Simulation summary

Compound, Space group, System, Theory, Remark, Result
orthorhombic Sc3SeS2, Immm, compare: mixture, LDA, -, V_0 (LDA) 17.38 Å³ per atom; energy of formation ΔE_f (DFT-LDA) -1.978 eV atom⁻¹
Ca2Si5N8, Cc, -, r2SCAN, -, total magnetic moment per atom 0.00 μB per atom
Sc7Ir2Te2, Imm2, -, PBEsol, -, mean atomic volume 21.3 Å³ per atom
orthorhombic Sc2CrC3, Pbam, -, r2SCAN, -, spectral width of the hyperbolic region 0.00 eV; CIELAB chroma 6; lightness L* 69.2; a* (redness/greenness) 1; CIE b* 6; lowest of the three principal plasma energies 1.78 eV
rhombohedral TlHfSe2, R-3m, -, r2SCAN+rVV10, with spin-orbit coupling, energy relative to competing phases 52 meV atom⁻¹
HfReSi, P-62m, (10-11) surface, r2SCAN, -, surface formation energy 3.02 J m-2
orthorhombic SrSc2O4, Cmcm, -, r2SCAN, -, "lattice thermal conductivity along the most conductive direction at room temperature (BTE, r2SCAN) 11.27 W/mK"
tetragonal Fe3Ni4H, I4/mmm, -, r2SCAN, -, maximum local magnetic moment 2.98 μB; saturation magnetization 1.62 T; absolute value of the spin polarization at E_F 45 %; energy of the lowest non-ferromagnetic order relative to the ferromagnetic state 23 meV per magnetic atom